Computed values

Task: estimate the SevenNet-0 (machine-learned potential) result for Ir$_{3}$CoW$_{2}$ (space group R$\bar{3}$m) (remark: not the ground state).
Answer: elastic constant C44 33.30 GPa, Poisson's ratio (Hill average) 0.408, longitudinal speed of sound in a polycrystal 4.720 km/s, transverse speed of sound in a polycrystal 1.856 km/s and elastic Debye temperature 254.6 K

Q: What does rVV10 give for ClF (space group P2$_{1}$/c) (at 4.5 GPa)?
A: The volume is 15.3 Å³ per atom.

Task: estimate the DFT (r2SCAN) result for Al$_{3}$Os$_{2}$Mn (space group Cmmm) (on the lattice of MnFe2Al3).
Answer: theoretical band gap 0.00 eV

Q: What does hybrid DFT (HSE06) give for tetragonal PbTiO3 (space group P4mm) (+4.5% shear strain between [110] and [001])?
A: The theoretical smallest direct gap is 3.964 eV, the energy relative to the unstrained cell is 3.823 meV/atom and the shear stress is 2.030 GPa.

Task: estimate the DFT (r2SCAN) result for Ni7Ge (space group Fm-3m).
Answer: energy of formation -0.10 eV per atom

Task: estimate the r2SCAN+D3(BJ) result for Ti$_{3}$HfS$_{3}$Se$_{5}$ (space group P3m1).
Answer: lowest optical phonon at the zone centre (negative if imaginary) 17.98 cm⁻¹

Task: estimate the DFT (r2SCAN) result for TiIn$_{2}$F$_{6}$ (space group C2/m) (remark: doubtful: it relaxed to a cell whose proportions differ from the given one's by over 8%).
Answer: mean electron mass 2.04 electron masses

Task: estimate the HSEsol result for MoScN$_{3}$ (space group Ama2).
Answer: theoretical smallest direct gap 2.222 eV

Task: estimate the HSE12s result for HgCu$_{2}$GeS$_{3}$Te (space group Cm).
Answer: theoretical band gap 1.10 eV

Q: What does DFT (r2SCAN) give for L10 PtV?
A: The density of states within about 0.2 eV of the Fermi level is 0.622 states/eV per atom and the mean Fermi velocity is 4.915 10⁵ m/s.

Q: What does DFT (r2SCAN) give for Al$_{4}$Rh$_{2}$Ir (space group Cmmm)?
A: The lattice constant a is 5.777 Å, the lattice constant b is 8.468 Å, the lattice constant c is 4.213 Å, the density is 8.154 g/cm³ and the mean distance to the nearest neighbour is 2.558 Å.

Task: estimate the DFT (r2SCAN) result for Ba2Bi3 (space group Immm) (remark: without LO-TO splitting).
Answer: top optical phonon 104 cm⁻¹

Q: What does PBEsol+U give for GaAlCu$_{2}$S$_{2}$Se$_{2}$ (space group C2)?
A: The energy of mixing from CuAlSSe and CuGaSSe in the I212121 structure is 1.129 meV/atom.

Task: estimate the DFT (r2SCAN) result for FeB-type TiSi (-0.5% biaxial strain in the (001) plane).
Answer: longest distance from Ti to its first shell of neighbours 2.750 Å and strain normal to the (001) plane 0.251 %

Q: What does AM05 give for AgRbSi$_{2}$ (space group P4/mmm) (remark: doubtful)?
A: The static permittivity is 6.6.

Task: estimate the DFT (r2SCAN) result for Ag$_{5}$MgSr (space group I$\bar{4}$m2) (+1.5% uniaxial strain along [001], other dimensions held).
Answer: mean distance to the nearest neighbour 2.853 Å, shortest distance from Sr to its first shell of neighbours 3.146 Å and longest distance from Sr to its first shell of neighbours 3.422 Å